DFT results

With HSE06, on the structure from r2SCAN+U, we obtain for triclinic BiNiO3 an electronic permittivity of 6.69.
Calculations on CuFeSe2 [P-4m2] (temperature: 300) with Boltzmann equation in r2SCAN (remark: without scattering by spins) yield a mean lattice thermal conductivity at 300 K by the Boltzmann equation in r2SCAN of 8.33 W/(m K), a lattice thermal conductivity in its worst direction at 300 K by the Boltzmann equation in r2SCAN of 7.52 W/(m K) and a ratio of the best direction's lattice thermal conductivity to the worst's at 300 K by the Boltzmann equation in r2SCAN of 1.16.